Calculated properties

Crystal & Symmetry & System & Method & Remark & Result \\
\hline
trigonal NbW$_3$S$_3$Se$_5$ & P3m1, #156 & - & LDA & - & density of states within about 0.4 eV of the Fermi energy 0.234 states/eV per atom \\
tetragonal Sr$_4$CuAuAs$_2$ & P4/mmm, #123 & P4/mmm order with 33% unlike pairs & HSE06 & doubtful & density of states within about 0.4 eV of the Fermi energy 0.291 states/eV per atom \\
triclinic TaV$_5$Nb & P$\bar{1}$, #2 & at 10 GPa & r²SCAN & - & density of states within about 0.4 eV of the Fermi energy 1.378 states/eV per atom \\
BiS & P-3m1 & - & LDA & doubtful & density of states within about 0.4 eV of the Fermi energy 0.154 states/eV per atom \\
orthorhombic NiP (nickel monophosphide) & Cmcm, #63 & - & optB88-vdW & - & density of states within about 0.4 eV of the Fermi energy 0.470 states/eV per atom \\
Ti5TaRu6 & Cmmm & -1% biaxial strain in the (100) plane & GGA-PBEsol & - & density of states within about 0.4 eV of the Fermi energy 0.473 states/eV per atom; ΔE vs. the undeformed cell 4.247 meV per atom; average in-plane stress (tensile positive) -4.451 GPa \\
tetragonal IrAlO$_4$ & I4$_1$md, #109 & at 5 GPa & GGA-PBEsol & - & density of states within about 0.4 eV of the Fermi energy 0.321 states/eV per atom \\
tetragonal HfMn$_2$Al$_5$ & I4/mmm, #139 & - & MS-B86bl & - & density of states within about 0.4 eV of the Fermi energy 0.390 states/eV per atom; largest local spin magnetic moment μ$_{spin}$ 2.539 Bohr magnetons \\
rhombohedral MnPtTe & R3m, #160 & - & r²SCAN & - & density of states within about 0.4 eV of the Fermi energy 0.166 states/eV per atom; largest local spin magnetic moment μ$_{spin}$ 4.164 Bohr magnetons \\
orthorhombic La$_2$SbS & Imma, #74 & - & GGA-PBEsol & - & density of states within about 0.4 eV of the Fermi energy 0.425 states/eV per atom \\
LiScPdGe & P4222 & - & mBEEF & - & density of states within about 0.4 eV of the Fermi energy 0.471 states/eV per atom \\
V2Pt2Se5Te3 & P3m1 & - & rMS-RPBEl & - & density of states within about 0.4 eV of the Fermi energy 0.465 states/eV per atom; near-E$_F$ spin polarization 59.32 %; largest local spin magnetic moment μ$_{spin}$ 1.713 Bohr magnetons \\